| formula | system | method | remark | result |
|---|---|---|---|---|
| HCHO* dissociation to CH₂* + O* on PF₃/Ru(0001) with 2.9 PF₃ species/nm² | periodic surface cell of 1.02 square nanometres | harmonic transition-state theory on rev-vdW-DF2 | this method missed its lab check on clean surfaces' barriers | log10 kf(200 °C) in s⁻¹ 4.6; log10 kf(300 °C) in s⁻¹ 6.1; log10 kf(400 °C) in s⁻¹ 7.2; log10 of the reverse rate coefficient in s⁻¹ per surface site at 300 °C, for unit coverages of the reacting species -3.8 |
| the reaction Al(N(CH3)2)2* + NiCl2* → Al(N(CH3)2)2Cl* + NiCl* on Al-terminated Ni2Al3(10-11) | - | harmonic transition-state theory on r²SCAN+rVV10//rev-vdW-DF2 | the same calculation in rev-vdW-DF2 missed its lab check on barriers | lg(kf/s⁻¹) at 200 °C, site-normalised, unit coverages 4.2; lg(kf/s⁻¹) at 300 °C, site-normalised, unit coverages 5.6; lg(kf/s⁻¹) at 400 °C, site-normalised, unit coverages 6.6; log10 of the reverse rate coefficient in s⁻¹ per surface site at 300 °C, for unit coverages of the reacting species 1.9 |
| reaction Ir(MeCp)(chd)* → Ir(chd)* + (MeCp)* on Ir(211) precovered with 7.7 CO per nm² | 1.82 nm² cell, chd: 1,3-cyclohexadiene | harmonic transition-state theory on RPBE//rev-vdW-DF2 | an adsorbate's ring lies on the surface, and has nearly left its metal; may be too fast, as any rise to the separated fragments isn't counted; the reactant is unbound in this method, so this means little | log10 kf(200 °C) in s⁻¹ 11.8; log10 kf(300 °C) in s⁻¹ 12.0; log10 kf(400 °C) in s⁻¹ 12.2 |
| reaction HI* → H* + I* on Rh(111) precovered with 1.9 acac per nm² | 1.57 nm² cell, acac: acetylacetonate | harmonic transition-state theory on r²SCAN+rVV10//rev-vdW-DF2 | the same calculation in rev-vdW-DF2 missed its lab check on clean surfaces' barriers; the saddle is mainly another motion than the bond's breaking; the slab's lower magnetic state isn't used | log10 kf(200 °C) in s⁻¹ 12.5; log10 kf(300 °C) in s⁻¹ 12.5; log10 kf(400 °C) in s⁻¹ 12.6; log10 of the reverse rate coefficient in s⁻¹ per surface site at 300 °C, for unit coverages of the reacting species -5.9 |
| bond cleavage in HCHO* to yield HCO* and H* on Mo(110) with an acetylacetonate adlayer of 2.3 ligands nm⁻² | 1.75 nm² cell, acac: acetylacetonate | harmonic transition-state theory on RPBE//rev-vdW-DF2 | the layer has a lower arrangement that the search missed | log10 kf(200 °C) in s⁻¹ 13.0; log10 kf(300 °C) in s⁻¹ 13.1; log10 kf(400 °C) in s⁻¹ 13.1 |
| reaction Cu(Me-amd)* → Cu(CH3NC(CH3)NCH2)* + H* on Al-terminated θ-CuAl2(001) precovered with 15.7 Al per nm² | 1.46 nm² cell, Me-amd: N,N'-dimethylacetamidinate | harmonic transition-state theory on RPBE//rev-vdW-DF2 | the surface itself rearranges; an adsorbed state may be short-lived; no saddle was found on the path; may be too fast, as any rise to the separated fragments isn't counted | log10 kf(200 °C) in s⁻¹ -2.0; log10 kf(300 °C) in s⁻¹ 0.7; log10 kf(400 °C) in s⁻¹ 2.7 |
| splitting of chemisorbed AlF₃ into adsorbed AlF₂ and a fluorine adatom on Al-terminated NiAl(100) | - | harmonic transition-state theory on r²SCAN+rVV10//rev-vdW-DF2 | the same calculation in rev-vdW-DF2 missed its lab check on barriers | log10 kf(200 °C) in s⁻¹ 6.8; log10 kf(300 °C) in s⁻¹ 7.9; log10 kf(400 °C) in s⁻¹ 8.7; log10 of the reverse rate coefficient in s⁻¹ per surface site at 300 °C, for unit coverages of the reacting species 9.0; log10 of the reaction probability per incident gas molecule at 300 °C 0.0 |
| the reaction CH3C(CH3)N* → CH3C(CH2)N* + H* on Al/Cu-terminated η2-CuAl(001) (axes b < c < a) | - | harmonic transition-state theory on RPBE//rev-vdW-DF2 | - | log10 kf(200 °C) in s⁻¹ -0.9; log10 kf(300 °C) in s⁻¹ 1.3; log10 kf(400 °C) in s⁻¹ 2.8; log10 of the reverse rate coefficient in s⁻¹ per surface site at 300 °C, for unit coverages of the reacting species 4.0 |